r2SCAN meta-GGA gives NaSrLaF6 [No. 143] a distance to the convex hull of 0.0 meV/atom, a cohesive energy of 5.43 eV per atom and a density of 4.75 g/cc.